First-principles data

crystal; space group; case; functional; remark; result
4H-carborundum; P6₃mc, #186; Hᵢ-Sc_Si associate, k-type Si site, M = 1 μB (q = -1), M = 0 μB (q = -2), metastable structure at q = -1; hybrid DFT (HSE06); one charge is never the lowest (negative U); "ΔQ (-1/-2) 1.31 amu^½ Å; largest atom displacement on changing charge state, -1/-2 0.22 angstrom"
h-boron nitride; P6₃/mmc, #194; C_B, total magnetic moment 0 μB for q = +1 and 1 μB for q = 0; DD-r2SCAN; -; "ΔQ (+1/0) 0.74 amu^½ Å; largest atom displacement on changing charge state, +1/0 0.16 angstrom"
2H-molybdenum(IV) sulfide; P6₃/mmc, #194; Hᵢ, total magnetic moment 1 μB for q = 0 and 0 μB for q = -1; HISS; one charge would lose its carrier to a band; "ΔQ (0/-1) 1.42 amu^½ Å; largest atom displacement on changing charge state, 0/-1 0.24 angstrom"
monoclinic ZrO2; P21/c; interstitial C, net spin 1 μB at charge -1 and 0 μB at charge -2, in a metastable form at charge -1; DD-r2SCAN; one charge is never the lowest (negative U); "ΔQ (-1/-2) 2.27 amu^½ Å; largest atom displacement on changing charge state, -1/-2 0.27 angstrom"